[HSE06] Ti5SiN8 [I-4], point defect Ga_Ti (site 1 of 2), 1-in-10 replacement: calculated maximum bandgap in the neighbourhood of the Fermi energy = 2.108 eV, calculated energy separation between the highest filled and lowest empty states = 0.000 eV, net spin magnetisation per cell = 0.995 μ_B, largest local spin magnetic moment μ_spin = 0.070 μ_B
[HSE06] Sb2Se2Te, point defect Bi_Te in a sheet, 1-in-7 replacement (remark: doubtful: the k-mesh, or the interpolation on it, may be too coarse): calculated maximum bandgap in the neighbourhood of the Fermi energy = 0.729 eV, net spin magnetisation per cell = 1 μ_B, largest local spin magnetic moment μ_spin = 0.182 μ_B
[PBE+D3(BJ)] ordered GaSe0.25S0.75 [P1], point defect Zn_Ga (site 2 of 4), 1-in-16 replacement: calculated maximum bandgap in the neighbourhood of the Fermi energy = 0.988 eV, calculated energy separation between the highest filled and lowest empty states = 0.000 eV
[PBE0] Al3AsSb2 [Cm], point defect Vac_Al⁰ (next to 1 As and 3 Sb), 30-site supercell (remark: doubtful): calculated maximum bandgap in the neighbourhood of the Fermi energy = 0.816 eV
[B3LYP] Mg2AsI [P3m1], point defect Vac_I⁰, 36-site supercell: calculated maximum bandgap in the neighbourhood of the Fermi energy = 1.127 eV, calculated energy separation between the highest filled and lowest empty states = 0.851 eV, net spin magnetisation per cell = 1 μ_B, largest local spin magnetic moment μ_spin = 0.061 μ_B
[PBEsol] Ba2CoO4 [Pnma], Fe substituting for Co, 1 in 4 (remark: not the ground state; doubtful: the moment doesn't fit the electron count, so bands are partly filled on this k-mesh): calculated maximum bandgap in the neighbourhood of the Fermi energy = 0.244 eV, calculated energy separation between the highest filled and lowest empty states = 0.000 eV
[HSE06@PBE] ordered In0.25Ga0.25Al0.5N [Pm], point defect N_i⁰, 32-site supercell (remark: doubtful): calculated maximum bandgap in the neighbourhood of the Fermi energy = 1.745 eV
[HSE06@PBE] fluorite-type strontium chloride [Fm-3m]: calculated maximum bandgap in the neighbourhood of the Fermi energy = 6.552 eV, calculated energy separation between the highest filled and lowest empty states = 6.552 eV [experimental value: band gap = 7.5 eV]